First-principles data

At the DFT-r2SCAN level, Si segregated at the Σ3 (112)[1$\bar{1}$0] symmetric tilt grain boundary in fcc Al (substituting for Al 0.7 Å from the boundary plane, one solute atom per 0.78 nm²) (remark: this method missed its lab check) shows a solute binding energy relative to a substitutional site in bulk Al, negative if bound of -0.14 eV.